Calculations on TaNbW2S8 (P1) ((100) in-plane biaxial strain of -2%) with GFN1-xTB (tight binding) (remark: doubtful: the average over energy may be far from the value at the Fermi level itself, and can even change the other way) yield an average DOS within approximately ±0.4 eV of the Fermi level of 0.578 states/eV per atom.
Calculations on InB5P6 (Amm2) with PBE+D3(BJ) yield an average DOS within approximately ±0.4 eV of the Fermi level of 0.099 states/eV per atom.
With PW91, we obtain for B2 MnZn (Pm-3m) ((001)-plane biaxial strain: +1.6%, cell clamped out of plane) an average DOS within approximately ±0.4 eV of the Fermi level of 0.612 states/eV per atom and a largest atomic spin magnetic moment of 3.431 μ_B. In the lab, unstrained Mn0.50Zn0.50 (alloy, β1, CsCl type, Pm-3m) shows an ordered moment of 3.4 μB (for Mn, canted, total Mn moment, neutron diffraction).
Calculations on TaMo3S6Se2 (Pm) ((001) in-plane biaxial strain of +2%) with PBE+D3(BJ) (remark: doubtful) yield an average DOS within approximately ±0.4 eV of the Fermi level of 0.243 states/eV per atom.
Calculations on TiWN2 (P-6m2) (P-6m2 order with 8% unlike pairs) with PBEsol yield an average DOS within approximately ±0.4 eV of the Fermi level of 0.541 states/eV per atom.
Calculations on La2Ni8AlGa (P-6m2) with PBE (remark: doubtful: the average over energy may be far from the value at the Fermi level itself, and can even change the other way) yield an average DOS within approximately ±0.4 eV of the Fermi level of 0.678 states/eV per atom.
Calculations on GeSi5C5Sn (P3m1) ((0001) in-plane biaxial strain of +1%) with revTPSS yield an average DOS within approximately ±0.4 eV of the Fermi level of 0.112 states/eV per atom.
Calculations on HfMoCN (Pm) ((001) in-plane biaxial strain of +1.5%) with LAK yield an average DOS within approximately ±0.4 eV of the Fermi level of 0.323 states/eV per atom.